GGA-PBEsol run on RuCoAl2 in P4/mmm, +1% uniaxial strain along [110] finished: mean transverse normal strain = -0.290 %
GGA-PBE run on BaAgAs in P63/mmc, +1.5% uniaxial strain along [0001] finished: mean transverse normal strain = -0.245 %
r2SCAN meta-GGA run on SiO2 (silica) in P6_422, hexagonal, +3% uniaxial strain along [1-100] finished: mean transverse normal strain = -0.980 %
GGA-PBEsol run on CaLa2FeO6 in R-3, -0.5% uniaxial strain along [0001] finished: mean transverse normal strain = 0.144 %
r2SCAN meta-GGA run on Ag2V3S6Te in P-62m, hexagonal, -2.4% uniaxial strain along [1-100] finished: mean transverse normal strain = 0.485 %
GGA-PBEsol run on Ru3Co3Ni in R3m, rhombohedral, -1.5% uniaxial strain along [0001] finished: mean transverse normal strain = 0.305 %
GGA-PBE run on wurtzite boron phosphide, -1.5% uniaxial strain along [11-20] finished: mean transverse normal strain = 0.138 %
DFT-LDA run on Ta2Nb2C3Si in R3m, rhombohedral, -1.5% uniaxial strain along [0001] finished: mean transverse normal strain = 0.467 %
PBE+D3(BJ) run on VSnSe2S2 in P3m1, -1.5% uniaxial strain along [1-100] finished: mean transverse normal strain = 0.510 %
GGA-PBE run on CoIr2Si6 in P-3m1, +2% uniaxial strain along [1-100] finished: mean transverse normal strain = -0.747 %
DFT-LDA run on Li2CuO2 (lithium cuprate) in C2/c, monoclinic, -1.5% uniaxial strain along [100] (remark: doubtful) finished: mean transverse normal strain = 0.523 %
DFT-LDA run on Ba6ZrSnO2 in P4/mmm, tetragonal, +1% uniaxial strain along [001] finished: mean transverse normal strain = -0.234 %
GGA-PBE run on Ba2ZrTiO6 in P4/mmm, tetragonal, +2% uniaxial strain along [110] finished: mean transverse normal strain = -0.448 %
r2SCAN meta-GGA run on ordered PbSn0.5Ge0.5 in P-4m2, tetragonal, -1% uniaxial strain along [110] finished: mean transverse normal strain = 0.374 %
r2SCAN meta-GGA run on PdAu3 in I4/mmm, -1.5% uniaxial strain along [001] finished: mean transverse normal strain = 0.734 %
GGA-PBE run on Ge3N4 (germanium nitride) in P31c, trigonal, +2% uniaxial strain along [0001] finished: mean transverse normal strain = -0.462 %
rVV10 run on WMo3Se2Te6 in P3m1, trigonal, -0.75% uniaxial strain along [0001] finished: mean transverse normal strain = 0.070 %
r2SCAN meta-GGA run on Ba3Sn2 in P4_32_12, tetragonal, -1% uniaxial strain along [001] finished: mean transverse normal strain = 0.282 %
GGA-PBEsol run on ordered Hf0.5Zr0.5O2 in P-4m2, tetragonal, +3.6% uniaxial strain along [001] finished: mean transverse normal strain = -0.361 %
GGA-PBEsol run on ScGe2NbO8 in I-4, +2% uniaxial strain along [001] finished: mean transverse normal strain = -0.407 %
rev-vdW-DF2 run on Ge2BiSbS5 in R3m, rhombohedral, +1.6% uniaxial strain along [0001] finished: mean transverse normal strain = -0.294 %
GGA-PBE run on ordered Al3Si0.5Ge0.5 in P-6m2, hexagonal, +1.5% uniaxial strain along [1-100] finished: mean transverse normal strain = -0.496 %
GGA-PBEsol run on CuAgBr2 in R3m, rhombohedral, -1% uniaxial strain along [0001] finished: mean transverse normal strain = 0.462 %
GGA-PBE run on Ag3Cu3N2 in P-4m2, tetragonal, +1.5% uniaxial strain along [110] finished: mean transverse normal strain = -0.618 %
r2SCAN meta-GGA run on WCo3PtNi3 in P-4m2, +2% uniaxial strain along [110] finished: mean transverse normal strain = -0.558 %
r2SCAN meta-GGA run on Ti9Nb in P-6m2, hexagonal, -3% uniaxial strain along [0001] finished: mean transverse normal strain = 0.909 %
GGA-PBE run on zircon (ZrSiO4), -3% uniaxial strain along [110] finished: mean transverse normal strain = 1.081 %
GGA-PBE run on Al3P2As in P3m1, trigonal, -1.2% uniaxial strain along [0001] finished: mean transverse normal strain = 0.248 %
GGA-PBE run on CuPt-ordered In0.5Ga0.5Sb, -1.2% uniaxial strain along [0001] finished: mean transverse normal strain = 0.280 %
GGA-PBEsol run on VSn2 in P6_422, hexagonal, +3.6% uniaxial strain along [0001] finished: mean transverse normal strain = -0.735 %
GGA-PBEsol run on TiNbN2 in P-6m2, hexagonal, +2% uniaxial strain along [0001] finished: mean transverse normal strain = -0.376 %
rVV10 run on Ge2Sc2Te5 in P-3m1, trigonal, +3% uniaxial strain along [1-100] finished: mean transverse normal strain = -0.725 %